Computed values

crystal	method	remark	lg(k$_{fwd}$/s⁻¹) at 200 °C	lg(k$_{fwd}$/s⁻¹) at 300 °C	lg(k$_{fwd}$/s⁻¹) at 400 °C	log10(k$_{rev}$/s⁻¹) at 300 °C, per site at unit coverages
reaction CoCp(CO)* → Co(Cp)* + CO* on Si-terminated CoSi2(111)	harmonic transition-state theory on rev-vdW-DF2	this method missed its lab check on barriers	8.0	9.0	9.7	0.7
elementary step cyclo[CH(SiH$_{2}$)CHCHCHCH]* → cyclo[CH(SiH)CHCHCHCH]* + H* on ScSi(010) (Sc/Si termination, lattice parameters c < a < b)	harmonic transition-state theory on r2SCAN+rVV10//rev-vdW-DF2	the same calculation in rev-vdW-DF2 missed its lab check on barriers; the program warned about an electronic state	6.4	7.6	8.5	7.4